r²SCAN+rVV10 gives a Bi2Sc2BaS(100) slab [P4/mmm, tetragonal] (terminated by half a plane of BaScS over ScBi2) an outward displacement of the outermost Ba atoms relative to the slab centre of -0.58 Å, an outward displacement of the outermost Sc atoms relative to the slab centre of -0.47 Å and an outward displacement of the outermost S atoms relative to the slab centre of 0.04 Å.
r²SCAN+rVV10 gives the (001) surface of Pd(AsF6)2 [P-1] (ending in F over F, F and As) an outward displacement of the outermost F atoms relative to the slab centre of 0.01 Å.
r²SCAN predicts that a Co3YP2(001) slab [Pmmn, orthorhombic] (terminated by Y over 2 Co) has an outward displacement of the outermost Y atoms relative to the slab centre of -0.19 Å.
r²SCAN+rVV10 gives the (0001) surface of Ge2O3 [R-3] (ending in Ge over 3 O) an outward displacement of the outermost Ge atoms relative to the slab centre of 0.01 Å.